Calculated properties

At the PBEsol+D3(BJ) level, SnCl2F (I4/mmm) shows a computed lowest direct band-gap energy E_dir of 2.086 eV.
According to PBEsol+D3(BJ), C4H6N2Te3 (P21/c) has a computed lowest direct band-gap energy E_dir of 1.554 eV.
According to CAM-B3LYP, Mg5ZnS4Te2 (P3m1) has a computed lowest direct band-gap energy E_dir of 4.413 eV.
At the r²SCAN+D3(BJ) level, Ga5H9 (I4mm) shows a computed lowest direct band-gap energy E_dir of 2.866 eV.
According to PBEsol0, C6HF5O (Cc) (under uniaxial strain of -2% in the [100] direction) has a computed lowest direct band-gap energy E_dir of 5.017 eV.
At the optB88-vdW level, AgPbOBr (P4/nmm) shows a computed lowest direct band-gap energy E_dir of 0.271 eV.
At the PBE0+SOC level, C16H12N8Te2 (P-1) shows a computed lowest direct band-gap energy E_dir of 3.401 eV.
According to HSE06, K5CuBi2 (R-3m) has a computed lowest direct band-gap energy E_dir of 0.885 eV and a harmonic mean of the directional hole effective masses of 0.808 m_e.
According to HSE06, stannite copper cadmium germanium selenide has a computed lowest direct band-gap energy E_dir of 0.856 eV. Experimentally, it has a band gap of 1.2 eV (α, stannite type).
At the HSE12s level, NaCd2InSe4 (I-42m) shows a computed lowest direct band-gap energy E_dir of 2.015 eV.
At the GW (G₀W₀@r²SCAN) level, MgSc2SnO6 (R3) shows a computed lowest direct band-gap energy E_dir of 5.904 eV.
At the HSE06 level, In3Ga4P6As (R3m) (+3% biaxial strain in the (0001) plane, other dimensions held) shows a computed lowest direct band-gap energy E_dir of 1.130 eV, an E(ε) − E(0) of 22.81 meV atom⁻¹ and a half-trace of the in-plane stress tensor (compression negative) of 4.957 GPa.
According to GW (G₀W₀@HSE06), GeCl3 (R-3) (at a pressure of 3 GPa) has a computed lowest direct band-gap energy E_dir of 6.878 eV and a median photon energy hν for optical transitions of 12.28 eV.
At the v2-sregTM level, MgCdS2 (P4/mmm) (at the lattice parameters of MgCdSe2) shows a computed lowest direct band-gap energy E_dir of 1.365 eV.
According to mBEEF, Ga4B2N4AsP (Cm) has a computed lowest direct band-gap energy E_dir of 1.324 eV.
According to HSE06, Pb2CdSnTe4 (R3m) (-0.5% uniaxial strain along [0001]) (remark: doubtful: the cell may not be fully relaxed) has a computed lowest direct band-gap energy E_dir of 0.943 eV and an E(ε) − E(0) of 0.262 meV atom⁻¹.
According to HSE06, CdBe4S2Se3 (I-4m2) has a computed lowest direct band-gap energy E_dir of 3.117 eV.
According to LDA, ZnHfN2 (P3m1) has a computed lowest direct band-gap energy E_dir of 2.719 eV.
According to rVV10, n-butane (C4H10) (at a pressure of 3 GPa) has a computed lowest direct band-gap energy E_dir of 7.361 eV.
At the HSE06 level, HgIn4Sb4Se (R3m) shows a computed lowest direct band-gap energy E_dir of 0.181 eV.
According to PBEsol, LiSeAsS (Cm) has a computed lowest direct band-gap energy E_dir of 0.493 eV.
According to HSE06, FrNa2LiCu2P2 (C2/m) (at a pressure of 1 GPa) has a computed lowest direct band-gap energy E_dir of 1.217 eV and a median photon energy hν for optical transitions of 3.837 eV.
According to revPBE0, Sr2HfO4 (I4/mmm) (at a pressure of 15 GPa) has a computed lowest direct band-gap energy E_dir of 6.236 eV.
At the HISS level, C10H3Br2Cl2IN2 (P1) (at a pressure of 1 GPa) shows a computed lowest direct band-gap energy E_dir of 4.380 eV and a harmonic mean of the directional hole effective masses of 4.942 m_e.
According to HSE06, MgSbTe2I (C2/m) has a computed lowest direct band-gap energy E_dir of 1.855 eV.
At the MVS level, Zn2Hg2SSe3 (P3m1) shows a computed lowest direct band-gap energy E_dir of 1.295 eV.
At the r2SCAN level, GaB2As3 (P63mc) (remark: doubtful: the gap is so narrow that the bands may be crossed or inverted) shows a computed lowest direct band-gap energy E_dir of 0.427 eV.
According to HSE06, wurtzite beryllium telluride (P63mc) has a computed lowest direct band-gap energy E_dir of 3.546 eV. When BeTe (zinc blende, F-43m) is measured, the smallest direct gap is 4.1 eV (300 K, optical reflection).
At the DSH level, Ca5P8 (C2/m) (-1% biaxial strain in the (001) plane) shows a computed lowest direct band-gap energy E_dir of 1.934 eV.
According to HSE06, YbLa2O4I (P4/mmm) (+3% biaxial strain in the (001) plane) (remark: 4f levels left out) has a computed lowest direct band-gap energy E_dir of 3.928 eV, an E(ε) − E(0) of 20.88 meV atom⁻¹ and a half-trace of the in-plane stress tensor (compression negative) of 5.605 GPa.
According to HSE03, CuHg2InS4 (Cm) (biaxial ε_∥ = -3.6%, (100) plane) has a computed lowest direct band-gap energy E_dir of 0.410 eV.
At the N12-SX level, PbSnTe2 (P4/mmm) (biaxial ε_∥ = -1.5%, (001) plane) shows a computed lowest direct band-gap energy E_dir of 0.287 eV.